With r2SCAN meta-GGA, we obtain for polar orthorhombic (Pca21) ZrO2 with La on 6.25% of the cation sites and Nb on 6.25% of the cation sites ((001) film at +2% biaxial strain, one quasi-random Zr28La2Nb2O64 cell, uniform polarization reversal through the tetragonal structure) (remark: not checked against measurements; the tetragonal structure is no minimum here, so the path may pass by others) an energy difference between the reversed and initial states at fixed dopant positions of -6.1 meV per formula unit and a c-axis spontaneous polarization, half the polarization change on switching of 36.8 μC/cm².
With DFT (PBEsol), we obtain for Pca21-phase HfO₂ with strontium on 3.12% of its cation sites, 1.56% of its O sites vacant to compensate and a further 1.56% vacant without compensation (σ = 0, one Hf₃₁SrO₆₂ SQS supercell, coherent polarization reversal with polar/spacer layer exchange) (remark: not checked against measurements) an energy difference between the reversed and initial states at fixed dopant positions of 24.4 meV per formula unit and a c-axis spontaneous polarization, half the polarization change on switching of 51.1 μC/cm².